Within r2SCAN on HSE06 geometries, oxygen at the arsenic position next to silicon at the gallium position in ZB gallium monoarsenide (+1 charge state, S = 1/2, symmetry close to C1) (remark: this charge is never the stable one) is found to have a total spin-up minus spin-down population of the As atoms of 0.29 electrons, a total spin-up minus spin-down population of the Ga atoms of 0.62 electrons, a total spin-up minus spin-down population of the O atoms of 0.07 electrons and a total spin-up minus spin-down population of the Si atoms of 0.01 electrons. As on Ge's site next to F on O's site in rutile GeO2 [P42/mnm] (charge +1, spin 1/2, about Cs symmetry) was studied in PBEsol on HSE06 geometries (remark: this charge is never the stable one), where its total spin-up minus spin-down population of the As atoms equals 0.29 electrons, its total spin-up minus spin-down population of the F atoms equals 0.06 electrons, its total spin-up minus spin-down population of the Ge atoms equals 0.07 electrons and its total spin-up minus spin-down population of the O atoms equals 0.57 electrons.